Computed values

- hydroxylated anatase TiO2(001), with 4.7 terminal OH per nm², etch step *Ti + *OH + HBr(g) → *Ti-Br + H2O(g) (HBr turning OH into H2O), 1.28 nm² cell: r²SCAN+rVV10 product-state length of the new Ti-Br bond 2.54 angstrom